DFT results

When the reaction aniline → C6H7N(H)* (in which the surface's O-H bond parts, with what it took from the surface in brackets) on a-WO3 surface (4.1 OH nm⁻²) representing the native oxide of tungsten (in-plane cell area 1.46 nm², pressure of the gas 10 Pa) is calculated with transition-state theory on r2SCAN+rVV10 (remark: this method missed its lab check on sticking probabilities; no saddle was found; one patch of a glass that a learned potential made), the log10 of the forward rate per site in s⁻¹ at 250 °C, ignoring the reverse reaction is 4.4.

When the reaction O-H* + benzaldehyde → O-(benzaldehyde·H)* on amorphous Al2O3 with 7.2 OH per nm² (1.11 nm² cell, gas at 10 Pa) is calculated with transition-state theory on ωB97M-V//r2SCAN+rVV10 (remark: r2SCAN+rVV10 missed its lab check on sticking probabilities; a higher saddle may lie on the way; no saddle was found; one patch of a glass that a learned potential made; other bonds change too; the path is probably at a poor site; the slab has a lower form), the log10 of the forward rate per site in s⁻¹ at 250 °C, ignoring the reverse reaction is 4.3.

We ran transition-state theory on rev-vdW-DF2//r2SCAN+rVV10 on the reaction O-H* + IiPr → O* and (IiPr·H)* (IiPr = 1,3-diisopropylimidazol-2-ylidene) on amorphous SiO2 with 4.1 OH/nm² (in-plane cell area 1.45 nm², pressure of the gas 10 Pa) (remark: this method missed its lab check on sticking probabilities; no saddle was found; one patch of a glass that a learned potential made; the reference surface relaxed to a lower form; the slab has a lower form) and found that its log10 of the forward rate per site in s⁻¹ at 250 °C, ignoring the reverse reaction is 4.3.

When the reaction MeSO3H → CH3SO3* + H* (MeSO3H = methanesulfonic acid) on NH2/NH-terminated amorphous Si3N4 (4.3 NH2/nm², 4.3 NH/nm²) (in-plane cell area 1.16 nm², pressure of the gas 10 Pa) is calculated with transition-state theory on HSE06-D3(BJ)//r2SCAN+rVV10 (remark: r2SCAN+rVV10 missed its lab check on sticking probabilities; its edge-sharing tetrahedra may be unusually reactive; no saddle was found; one patch of a glass that a learned potential made; the slab has a lower form), the log10 of the forward rate per site in s⁻¹ at 250 °C, ignoring the reverse reaction is 4.4.

When the reaction HfCl4 → HfCl3* + Cl* at a full inhibitor layer of ethanethiol (bound by EtSH → C2H5S* + ½ H2; 6.1 per nm²) on clean tungsten (110) surface (in-plane cell area 1.48 nm², pressure of the gas 10 Pa) is calculated with transition-state theory on r2SCAN+rVV10 (remark: not checked against measurements; an unconfirmed saddle; other bonds change too; the inhibitors move aside, over an unknown barrier; with estimated vibrations), the log10 of the forward rate per site in s⁻¹ at 250 °C, ignoring the reverse reaction is 4.1.

We ran transition-state theory on HSE06-D3(BJ)//r2SCAN+rVV10 on the reaction BCl3 → BCl2* + Cl* on bare Si(100) slab with buckled Si–Si dimers in p(2×2) periodicity (in-plane cell area 1.18 nm², pressure of the gas 10 Pa) (remark: r2SCAN+rVV10 missed its lab check on sticking probabilities; no saddle was found) and found that its log10 of the forward rate per site in s⁻¹ at 250 °C, ignoring the reverse reaction is 4.3.

We ran transition-state theory on r2SCAN+rVV10 on the reaction Ru(tmm)(CO)3 → Ru(tmm)(CO)2* + CO* (Ru(tmm)(CO)3 = tricarbonyl(trimethylenemethane)ruthenium) at a full inhibitor layer of 1-hexyne (bound by BuCCH → C6H9* + ½ H2; 5.6 per nm²), less one molecule per cell, on pristine (100) surface of TiN (in-plane cell area 1.78 nm², pressure of the gas 10 Pa) (remark: not checked against measurements; a higher saddle may lie on the way; no saddle was found; the products lie above the transition state; with estimated vibrations) and found that its log10 of the forward rate per site in s⁻¹ at 250 °C, ignoring the reverse reaction is 0.9.

When the reaction MoO2Cl2 → MoO2Cl* + Cl* at a full inhibitor layer of (dimethylamino)trimethylsilane (bound by SiMe3(NMe2) → SiC5H14N* + ½ H2; 2.0 per nm²), less one molecule per cell, on clean molybdenum (110) surface (in-plane cell area 1.54 nm², pressure of the gas 10 Pa) is calculated with transition-state theory on optB88-vdW//r2SCAN+rVV10 (remark: not checked against measurements; with estimated vibrations), the log10 of the forward rate per site in s⁻¹ at 400 °C, ignoring the reverse reaction is 4.2.

When the reaction BuPO3H2 → PC4H10O3* + H* (BuPO3H2 = butylphosphonic acid) on AlN(0001) with a mixed 3:1 NH2:NH3 termination, one group on every top Al atom (in-plane cell area 1.00 nm², pressure of the gas 10 Pa) is calculated with transition-state theory on optB88-vdW//r2SCAN+rVV10 (remark: r2SCAN+rVV10 missed its lab check on sticking probabilities; no saddle was found; the polar slab has an unscreened field), the log10 of the forward rate per site in s⁻¹ at 250 °C, ignoring the reverse reaction is 4.3.

We ran transition-state theory on r2SCAN+rVV10 on the reaction SiH3Cl → SiH3* + Cl* on clean p(2×2)-reconstructed Si0.5Ge0.5(100) surface with asymmetric dimers (in-plane cell area 1.22 nm², pressure of the gas 10 Pa) (remark: this method missed its lab check on sticking probabilities; a lower path may exist; no saddle was found; one random arrangement of the alloy) and found that its log10 of the forward rate per site in s⁻¹ at 250 °C, ignoring the reverse reaction is 4.5.

When the reaction HfI4 → HfI3* + I* at a full inhibitor layer of acetylacetone (enol) (bound by Hacac → C5H7O2* + ½ H2; 2.5 per nm²) on clean ruthenium (0001) surface (in-plane cell area 1.57 nm², pressure of the gas 10 Pa) is calculated with transition-state theory on rev-vdW-DF2//r2SCAN+rVV10 (remark: not checked against measurements; from a constrained structure, not a true saddle; the inhibitors move aside, over an unknown barrier; with estimated vibrations), the log10 of the forward rate per site in s⁻¹ at 250 °C, ignoring the reverse reaction is 3.9.

We ran transition-state theory on ωB97M-V//r2SCAN+rVV10 on the reaction [CHO2]* + HfCl4 → Cl* + [CHO2]HfCl3* at a full inhibitor layer of HCOOH (bound by HCOOH + OH* → CHO2* + H2O; 6.7 per nm²) on amorphous HfO2 with 6.7 OH/nm² (in-plane cell area 1.19 nm², pressure of the gas 10 Pa) (remark: not checked against measurements; from a constrained structure, not a true saddle; one patch of a glass that a learned potential made; the constraint may raise the top; the top lies beyond the product, and no barrier on the way was located; with estimated vibrations) and found that its log10 of the forward rate per site in s⁻¹ at 250 °C, ignoring the reverse reaction is 4.1.